DFT results

r2SCAN predicts that tetragonal BaMg2GaGe [I4mm, tetragonal] has a bulk resistivity times mean free path along the axis where the product is largest of 37.3 ×10⁻¹⁶ Ω m². r2SCAN predicts that hexagonal Ca3PtAl3Ge2 [P-62m, hexagonal] has an interband ε2 at 3 eV of 17 and an interband ε2 at 5 eV of 7.5. HSE06 gives trigonal NaLiPaCl6 [P-31c, trigonal] a computed Eg of 3.43 eV. r2SCAN gives tetragonal TlBO2 [P41, tetragonal] an incompressibility of 22 GPa.